AlSr2BaO4F in I4/mcm, (110) biaxial strain, ε∥ = -2.4%, ε⊥ = 0 by r2SCAN → reciprocal of the direction-averaged inverse hole effective mass 1.797 m_0, total energy per atom referenced to zero strain 14.16 meV atom⁻¹, average in-plane stress (tensile positive) -6.754 GPa
XeF4 in I4/m, pressure: 4 GPa by HSE06+D3 → calculated smallest direct gap 5.075 eV
AlMn5Pt6 in C2/m by MACE-MPA-0 (machine-learned potential) (remark: not the ground state) → B0 157 GPa
MnPd2Pt9 in P4/mmm, on the lattice of MnCo2Pt9 by MACE-MPA-0 (machine-learned potential) → arithmetic mean of the Voigt and Reuss shear moduli 83.46 GPa, isotropic Young's modulus in the Voigt–Reuss–Hill (VRH) scheme 227.7 GPa, C11 348.1 GPa, C12 243.2 GPa, C13 242.3 GPa, C33 354.9 GPa